Simulation summary

Formula & Case & Theory & Remark & Energy relative to the monoclinic film [meV per formula unit] \\
\hline
t-ZrO$_{2}$:La (P42/nmc) with 12.5% La on the cation sublattice and 3.12% charge-compensating V_O on the O sublattice & clamped to the polar phase's (111) plane at +2% biaxial strain, in its own lowest orientation, one quasi-random Zr28La4O62 cell & GGA-PBEsol & the same calculation in r2SCAN+rVV10 missed its lab check; the tetragonal cell is distorted, and is tetragonal only on average & -52.3 \\